Q: What does r2SCAN give for TbRhIn5 (space group P4/mmm)?
A: The mean Bader charge (Tb) is 1.35 e, the mean Bader charge (Rh) is -0.99 e and the mean Bader charge (In) is -0.07 e.

Q: What does r2SCAN give for Zr3Ga (space group I4/mmm)?
A: The mean interband ε2 from 800 to 2500 nm is 47.

Q: What does r2SCAN give for Mg2Ag4Ga5 (space group Immm)?
A: The permittivity at 633 nm (ε1) is -21 and the permittivity at 633 nm (ε2) is 34.

Q: What does r2SCAN give for SrPd2As2 (space group I4/mmm)?
A: The electrons per atom (filled shells, Pd 4d) is 9.3, the band centre from the Fermi level (filled shells, Pd 4d) is -3.21 eV, the electrons per atom (filled shells, As 4s) is 1.7, the band centre from the Fermi level (filled shells, As 4s) is -11.24 eV, the electrons per atom (filled shells, As 4p) is 3.8 and the band centre from the Fermi level (filled shells, As 4p) is -3.54 eV.

Q: What does r²SCAN+U+rVV10 give for CaPbVCl6 (space group P-31c)?
A: The sizes of spin moments (with spin-orbit coupling, V) is 2.49 μB.

Task: estimate the r2SCAN result for Sc4Mg3Hf (space group P4/mmm).
Answer: states at the Fermi level 0.81 per eV per atom

Task: estimate the r2SCAN result for Zr2NiCu3Si4 (space group P-4m2).
Answer: permittivity at 633 nm (ε1) 2.7 and permittivity at 633 nm (ε2) 23

When H (normal hydrogen, P63/mmc) is measured, the Debye temperature is 105 K (measured at about half the Debye temperature). When H2 (solid, P63/mmc) is measured, the longitudinal speed of sound is 2.19 km/s (polycrystal, 4.2 K).
Q: What does r²SCAN+rVV10 give for H (hydrogen) (space group P63/mmc)?
A: The bulk over shear modulus is 0.77, the longitudinal sound speed is 3.57 km/s, the transverse sound speed is 2.46 km/s, the mean sound speed is 2.68 km/s, the Debye temperature is 337 K and the minimum lattice thermal conductivity is 0.85 W/(m K).